According to DFT-HSE06, the N-N pair (N<sub>O</sub>–N<sub>O</sub>) in monoclinic hafnium oxide (P2<sub>1</sub>/c, No. 14) (charge +2, spin 1, on the O site with 3 Hf at a mean 2.08 Å and the O site with 3 Hf at a mean 2.08 Å, about C1 symmetry, nucleus: O with 4 Hf at 2.12 to 2.33 Å, 2.85 Å from the atom with the most spin) has a principal component of A(¹⁷O) with the smallest absolute value of -0.52 MHz, a principal component of A(¹⁷O) with the second-largest magnitude of -0.85 MHz, a principal component of A(¹⁷O) with the largest absolute value of -4.09 MHz and a core spin-polarisation contribution to A<sub>iso</sub>(¹⁷O) of 0.77 MHz.
At the DFT-HSE06 level, Ga on Zn's site next to a vacancy of Zn in InGaZnO4 (P2/m) (Ga and Zn ordered in rows, charge 0, spin 1/2, about Cs symmetry, nucleus: O with 3 In at 2.22 Å, with the most spin) (remark: this charge is never the stable one) shows a principal component of A(¹⁷O) with the smallest absolute value of 75.8 MHz, a principal component of A(¹⁷O) with the second-largest magnitude of 76.1 MHz, a principal component of A(¹⁷O) with the largest absolute value of -298 MHz and a core spin-polarisation contribution to A<sub>iso</sub>(¹⁷O) of 108 MHz.
At the DFT-HSE06 level, a Cu-on-Zr substitution (Cu<sub>Zr</sub>) in baddeleyite (zirconia) (charge -2, spin 1/2, about C1 symmetry, nucleus: O with 4 Zr at 2.14 to 2.26 Å, 4.41 Å from the atom with the most spin) shows a principal component of A(¹⁷O) with the smallest absolute value of -1.06 MHz, a principal component of A(¹⁷O) with the second-largest magnitude of -1.08 MHz, a principal component of A(¹⁷O) with the largest absolute value of -3.46 MHz and a core spin-polarisation contribution to A<sub>iso</sub>(¹⁷O) of 0.54 MHz.
According to DFT-HSE06, a Cr-on-Si substitution (Cr<sub>Si</sub>) in alpha-quartz silica (charge 0, spin 1, about C2 symmetry, nucleus: O with 1 Si at 1.62 Å and 1 Cr at 1.74 Å, 1.74 Å from the atom with the most spin, mean of 2 alike, the higher in isotropic coupling's size of 2 such) has a principal component of A(¹⁷O) with the smallest absolute value of 0.10 MHz, a principal component of A(¹⁷O) with the second-largest magnitude of -2.79 MHz, a principal component of A(¹⁷O) with the largest absolute value of 8.02 MHz and a core spin-polarisation contribution to A<sub>iso</sub>(¹⁷O) of 2.04 MHz.
According to DFT-HSE06, the F-H pair (F<sub>O</sub>–H<sub>i</sub>) in HZO (Pc, No. 7) (polar orthorhombic phase, Hf and Zr in alternate (001) planes, charge +1, spin 1/2, on the O site with 1 Hf and 2 Zr at a mean 2.11 Å, about C1 symmetry, nucleus: O with 2 Hf at 2.14 to 2.18 Å and 2 Zr at 2.14 to 2.18 Å, 2.18 Å from the atom with the most spin) (remark: this charge is never the stable one) has a principal component of A(¹⁷O) with the smallest absolute value of 2.98 MHz, a principal component of A(¹⁷O) with the second-largest magnitude of 4.31 MHz, a principal component of A(¹⁷O) with the largest absolute value of -16.6 MHz and a core spin-polarisation contribution to A<sub>iso</sub>(¹⁷O) of 3.90 MHz.
At the DFT-HSE06 level, the Al vacancy (V<sub>Al</sub>) in corundum (alumina) (charge +3, spin 2, about C1 symmetry, nucleus: O with 4 Al at 1.87 to 1.99 Å, 2.31 Å from the atom with the most spin) (remark: a lower, rearranged state exists; the state is in doubt; the ground state is unsure) shows a principal component of A(¹⁷O) with the smallest absolute value of -0.96 MHz, a principal component of A(¹⁷O) with the second-largest magnitude of -1.07 MHz, a principal component of A(¹⁷O) with the largest absolute value of -18.8 MHz and a core spin-polarisation contribution to A<sub>iso</sub>(¹⁷O) of 4.85 MHz.